Simulation summary

Task: estimate the r²SCAN+rVV10 result for Ge1 K1 La3 S3 [R3m].
Answer: magnetic moment 0.00 μ_B/atom

Task: estimate the r²SCAN+D4 result for (PBr3)(POCl3) [P-1].
Answer: mass per unit volume 2.71 g cm⁻³ and decomposition energy (negative if stable) 11 meV/atom